Calculations on a Se_P center (site 2 of 2) in In5P3As2 (C2/m, #12) (substitution level 1/9) with PBEsol yield a substitution energy E_sub of -1.2 eV.